Calculations on a neutral vacancy on the Ir sublattice in CoIrScB₂ (I4̄m2, no. 119) (supercell of 25 atoms) with r²SCAN yield an average outward movement of the atoms coordinating the defect site of 0.068 Å and a maximum atomic displacement in the host lattice of 0.164 Å.